Formula & Symmetry & System & Functional & V/N [Å3/atom] \\
\hline
WGe$_2$ & I4/mmm, tetragonal & (001)-plane biaxial strain: +3.6% & PET-MAD-S 1.6 (machine-learned potential) & 16 \\